Computed values

Crystal, Symmetry, Theory, Result
Ba5Ga5Bi, P-6m2, r2SCAN, electric field gradient (EFG) Vzz at bismuth nuclei -1.72 ×10²¹ V/m²; Bi quadrupolar asymmetry parameter ηQ 0.00; abs(CQ) for Bi 17.6 MHz; max. NQR freq. (Bi) 2.93 MHz
Ag3NpBr6Cl2, C2/m, r2SCAN+rVV10, net magnetization 0.092 T; P(EF) 21 %